According to r2SCAN+rVV10, the band of the antisymmetric C-H stretch of CH3 bonded to C (2 modes per cell) at the reacting site before the step O-Hf(NEtMe)(OH)2* + H2O → O-Hf(OH)3* + HNEtMe (earlier: Hf(NEtMe)4 binds at O-H and loses NEtMe as HNEtMe, then H2O replaces the grafted group's NEtMe with OH, releasing HNEtMe (twice)) on α-cristobalite SiO2(101) with 4.9 single silanols per nm² (1.6 nm² cell) (remark: such values missed their lab check in r2SCAN+rVV10) has a harmonic wavenumber (intensity-weighted mean) of 3095 cm-1, an anharmonic wavenumber (Morse estimate) of 2967 cm-1 and a harmonic wavenumber with D in place of H of 2292 cm-1.